First-principles data

NbZr6N8 in Fm-3m
functional: r2SCAN
heat of formation: -1.8 eV atom⁻¹

MoScC2 in Cm, spin polarisation off
functional: r2SCAN
heat of formation: -0.5 eV atom⁻¹

LiMgGa2AlTe4 in P21/c
functional: r²SCAN+rVV10
heat of formation: -0.6 eV atom⁻¹

Ni2MgH4 in Cmcm
functional: PBEsol
heat of formation: -0.2 eV atom⁻¹

V3FeCa4O12 in P-1
functional: r²SCAN+U
heat of formation: -2.8 eV atom⁻¹

Be2GeS4 in P-42m
functional: r2SCAN
heat of formation: -0.8 eV atom⁻¹

VMnO3 in Cc
functional: r2SCAN
heat of formation: -2.4 eV atom⁻¹

Ca5Y3Te8 in P4/mmm
functional: r²SCAN+rVV10
heat of formation: -1.8 eV atom⁻¹

holmium monotelluride (HoTe) in P63/mmc
functional: r2SCAN
heat of formation: -1.5 eV atom⁻¹

FeMoGe in F-43m
functional: r²SCAN+rVV10
heat of formation: -0.1 eV atom⁻¹

Ga2Mg3Te4 in I41/amd
functional: r²SCAN+rVV10
heat of formation: -0.7 eV atom⁻¹

Sn23O44 in P2/m
functional: r2SCAN
heat of formation: -1.8 eV atom⁻¹

AgPdCaLiSb2 in R3m
functional: r²SCAN+rVV10
heat of formation: -0.6 eV atom⁻¹

Be4ZnMgN4 in P-3m1
functional: r2SCAN
heat of formation: -1.0 eV atom⁻¹

Lu3Mg2GaTi2O12 in I41/acd
functional: r2SCAN
heat of formation: -3.3 eV atom⁻¹

Cd4Mg2LuNaTe8 in P-3m1
functional: r²SCAN+rVV10
heat of formation: -0.9 eV atom⁻¹